Calculated properties

[r2SCAN] cubic Ba2SnTiO6 [Fm-3m, cubic], point defect Sn_Ti^0, 40-atom host supercell: average outward displacement of the defect's nearest neighbors = 0.053 angstrom, largest displacement magnitude among host-lattice atoms = 0.053 angstrom